* CsCl-type TlI in Pm-3m, (110) surface, 5.9 Å film: LDA electron affinity 3.91 eV; vs experimental value: TlI (Cmcm): electron affinity 3 eV
* monoclinic BiSb3Te6 in Cm, ultrathin sheet, 2 layers: HSE electron affinity 4.22 eV
* t-hafnia, (1 0 0) face, 7.1 Å film: LDA electron affinity 2.41 eV; vs experimental value: HfO2 (phase not stated): electron affinity 2.7 eV
* rock-salt PbTe in Fm-3m, (001) surface, 19.3 Å film: GGA-PBE electron affinity 3.71 eV; vs experimental value: PbTe (Fm-3m): electron affinity 4.7 eV
* monoclinic TaNbO5 in Cm, (0 1 0) face, 9.6 Å film: PBE0@PBE electron affinity 3.01 eV
* wurtzite beryllia, (10-10) face, 4.7 Å film: GGA-PBE electron affinity 1.42 eV; vs experimental value: BeO (P63mc): electron affinity 1.5 eV
* germanium-I, (0 0 1) face, 8.5 Å film, hydrogen-capped: GGA-PBEsol electron affinity 3.56 eV
* CsCl (cesium chloride), (001) surface slab, about 14 Å thick: HSE electron affinity 0.90 eV
* SnGeS4, sheet: HSE electron affinity 5.23 eV
* corundum-type indium(III) oxide, (0001) face, 9.7 Å film: GGA-PBEsol electron affinity 5.18 eV; vs experimental value: In2O3 (Ia-3): electron affinity 4.3 eV
* monoclinic Li3GaAl2O6 in C2/m, (1 0 0) face, 4.3 Å film: GGA-PBEsol electron affinity 2.29 eV
* rhombohedral KO3Br in R3m, (11-20) face, 11.8 Å film: GGA-PBEsol electron affinity 2.52 eV
* monoclinic YTaO4 (yttrium tantalate) in P21/c, (0 1 0) face, 9.9 Å film: RPBE electron affinity 3.52 eV
* Rb2BrI in P4/mmm, (110) surface, 14.2 Å film: PBE+D4 electron affinity 1.63 eV
* hexagonal InGaTe2 in P63mc, ultrathin sheet, 2 layers: HSE06@PBE (remark: doubtful) electron affinity 3.80 eV
* BaFI, ultrathin sheet: r²SCAN electron affinity 2.27 eV
* tetragonal Ca2Bi in I4/mmm, (0 0 1) face, 8.5 Å film: PW91 electron affinity 2.95 eV
* rhombohedral Li2TaNbO6 in R-3, (11-20) face, 10.4 Å film: HSE06@PBE (remark: doubtful: the cells may differ in a second way, such as a distortion that only some of them made, so their differences needn't come from the stated change) electron affinity 2.88 eV
* rhombohedral PbSnSTe in R3m, (11-20) face, 8.8 Å film: GGA-PBE electron affinity 3.59 eV
* BiSbSTe2, ultrathin sheet: GGA-PBEsol electron affinity 4.42 eV
* rhombohedral Ta2Mo2O11 in R-3m, ultrathin sheet, 2 layers: PBE+D3(BJ) electron affinity 5.97 eV
* C (carbon), substitutional O dopant (OC) in a sheet, 1 in 32: GGA-PBE electron affinity 3.50 eV
* zinc-blende gallium antimonide in F-43m, (1 1 0) face, 10.8 Å film: LAK electron affinity 3.85 eV; vs experimental value: electron affinity 4.06 eV (single crystal, (110) face, photoelectric threshold minus gap)
* In3PAsSb in Imm2, (100) surface, 8.7 Å film: r2SCAN+rVV10 electron affinity 4.00 eV
* trigonal InAlAsSb in P3m1, (11-20) face, 6.5 Å film: GGA-PBEsol electron affinity 4.44 eV
* hexagonal ScAuGe in P63mc, (11-20) face, 8.7 Å film: GGA-PBEsol electron affinity 4.12 eV
* orthorhombic Ge2NBr in Pmn21, ultrathin sheet, 1 layer: r²SCAN electron affinity 4.43 eV
* monoclinic Sn2S3Se in Cm, ultrathin sheet, 3 layers: PBE+D3(BJ) (remark: doubtful) electron affinity 5.12 eV
* orthorhombic HfTiO4 (hafnium titanate) in P21212, (0 1 0) face, 10.1 Å film: LDA electron affinity 4.25 eV
* rhombohedral Sr2OS in R-3m, (11-20) face, 7.9 Å film: GGA-PBE electron affinity 1.97 eV
* trigonal GaAlAsSb in P3m1, (11-20) face, 6.3 Å film: LDA electron affinity 4.81 eV
* Bi2Sb2SeTe5, sheet: GGA-PBEsol (remark: doubtful) electron affinity 4.52 eV